When a substrate-free HfO2 film with a thickness of 6 cation layers, cut parallel to the (010) plane of the polar Pca21 crystal (polar axis c, with 1 HCl taken up on each face per 26 Å² cell) is calculated with PBEsol on r2SCAN+rVV10 geometries (remark: not checked against measurements; sensitive to the arrangement of H), the absolute value of the vacuum-level discontinuity across the film is 0.00 eV.

When a free-standing (101) film of 5 cation layers cut from tetragonal (P42/nmc) Hf0.5Zr0.5O2 (indexed on a 3.6 × 3.6 × 5.2 Å cell, Hf and Zr in alternate planes, with 4 HF taken up on each face per 45 Å² cell) is calculated with LDA on r2SCAN+rVV10 geometries (remark: not checked against measurements; it may have no barrier to the lower form; sensitive to the arrangement of H; only metastable), the absolute value of the vacuum-level discontinuity across the film is 0.03 eV.

We ran HSE06 on r2SCAN+rVV10 geometries on a free-standing (001) film of 6 cation layers cut from tetragonal (P42/nmc) ZrO2 (indexed on a 3.6 × 3.6 × 5.2 Å cell, with 1 HF taken up on each face per 26 Å² cell) (remark: not checked against measurements; the film left that phase as it relaxed, and what it became depends on the search; sensitive to the arrangement of H) and found that its absolute value of the vacuum-level discontinuity across the film is 0.00 eV.